Calculated properties

Task: estimate the DD-PBE0 on HSE06 geometries result for a Li–F defect pair (Li_Zn–F_i) in monoclinic IGZO (InGaZnO4) in P2/m (Ga and Zn ordered in rows, charge -1, spin 1/2, about C1 symmetry, nucleus: Ga with 4 O at 1.82 to 1.87 Å, 1.82 Å from the atom with the most spin).
Answer: ⁶⁹Ga nuclear quadrupole coupling eQV_zz/h -15.1 MHz and Voronoi spin population of the atom -0.008 electrons

Q: What does HISS give for a V_O carrying 2 extra F atoms near the amorphous HfO2/single-layer MoS2 interface (distance from interface 1 into the amorphous HfO2: 1.1 Å) (remark: one site in one model; shallow levels aren't counted)?
A: The stable charge state q for all Fermi levels in the gap of the MoS2 monolayer is 0.00 e.